DFT results

Formula & System & Functional & Remark & Length of the breaking Si-H bond in the transition state [Å] & Modulus of the imaginary harmonic frequency of the transition structure on a rigid slab [cm^-1] & net atomic Bader charges summed over the adsorbate in the transition state [e] & ZPE correction to the forward barrier [eV] \\
\hline
the reaction Si2H6* → SiH3SiH2* + H* on Si-terminated tetragonal WSi2(112) precovered with 14.5 Si per nm² & 1.24 nm² cell & rev-vdW-DF2 & the surface itself rearranges; the layer rearranges into a lower form than its reference; the search may have missed a lower arrangement of the layer & 1.68 & 170 & -0.25 & -0.05 \\